Computed values

When the recoil ejection of Cl from the surface of reconstructed amorphous InGaZnO4 with OH, plus 3.4 HCl per nm² (one trajectory with 5.656 eV imparted along the outward normal to the topmost atom, Cl, held to the surface by 1 Cl-Zn bond, 1.16 nm² surface cell at 0 K) is calculated with r²SCAN molecular dynamics (remark: the fragment may still share charge with the slab where its flight was stopped; a learned potential made the glass), the local magnetic moment in the atomic spheres of the Cl at 89.8 fs is 0.24 Bohr magnetons.